DFT results

Formula  Symmetry  Theory  Result
LiPaSc<sub>2</sub>Se<sub>6</sub>  R3  r2SCAN+rVV10  electric field gradient V<sub>zz</sub> at Li 0.014 ×10²¹ V/m²; electric field gradient asymmetry η at the lithium nucleus 0.00; unsigned quadrupole coupling constant (QCC) of Li 0.014 MHz; Li NQR frequency ν<sub>NQR</sub> (highest line) 0.007 MHz; electric field gradient V<sub>zz</sub> at Pa -0.99 ×10²¹ V/m²; electric field gradient asymmetry η at the protactinium nucleus 0.00
Br<sub>2</sub>Cl<sub>4</sub>Fr<sub>2</sub>Po  I4/mmm  r2SCAN+rVV10  electric field gradient V<sub>zz</sub> at Fr 1.99 ×10²¹ V/m²; electric field gradient asymmetry η at the francium nucleus 0.00; electric field gradient V<sub>zz</sub> at Po -21.0 ×10²¹ V/m²; electric field gradient asymmetry η at the polonium nucleus 0.00; electric field gradient V<sub>zz</sub> at Br 32.3 ×10²¹ V/m²; electric field gradient asymmetry η at the bromine nucleus 0.00